Computed values

| crystal | symmetry | method | mean distance from the Ni site to its 14 nearest neighbours [Å] |
|---|---|---|---|
| Mn3Ni2IrSi6 | C2/m | DFT-r2SCAN | 2.593 |